First-principles data

1. TlAlTe<sub>2</sub> (space group I4/mcm): DFT (r2SCAN) net magnetic moment 0.00 μB/atom
2. Cu<sub>2</sub>GeTe<sub>2</sub>Se (space group Cc), neutral Se monovacancy: DFT (r2SCAN) change of the net moment by a vacancy 0.00 μB